DFT results

Compound; Space group; Case; Functional; Remark; Result
monoclinic HfO2; P21/c; C on O's site next to Y on Hf's site, in its lowest form at each charge; HSE06; "the supercell may bias an open shell's anisotropy; it may have changed its form; not checked against measurements"; CTL (+3/+2) referenced to the valence band edge, -2% in-plane biaxial strain on (001) 2.623 eV
ordered Hf₀.₅Zr₀.₅O₂; No. 7; Ta_Hf–Oᵢ center, an ordered alloy, in its lowest form at each charge; HSE06; "it may have changed its form; not checked against measurements"; CTL (+1/-1) referenced to the valence band edge, -2% in-plane biaxial strain on (001) 2.031 eV